DFT (r2SCAN) predicts that a (0 0 1)-oriented surface of B19 IrW (14.4 Å film) has a density of states within about 0.2 eV of the Fermi energy of 0.776 states/eV per atom.
hybrid DFT (HSE06) gives the (010) surface of PdAg4Sn (C2/m) (4.3 Å film) (remark: doubtful) a density of states within about 0.2 eV of the Fermi energy of 0.152 states/eV per atom.